Crystal & Space group & Functional & Mean distance from the Ta site to its 6 nearest neighbours [Å] \\
\hline
calcium ruthenium tantalum oxide (Ca$_{2}$RuTaO$_{6}$) & C2/m & r²SCAN & 1.980 \\